Calculated properties

gaseous WCl4Br (name: bromotetrachlorotungsten) was studied in r2SCAN-D4//ωB97X-D3(BJ) (remark: not checked against measurements), where its ionization energy without geometry relaxation equals 8.31 eV, its adiabatic ionization potential equals 8.25 eV, its electron affinity at the fixed neutral geometry equals 2.87 eV, its AEA equals 3.17 eV and its vertical detachment energy (VDE) of the anion equals 3.31 eV.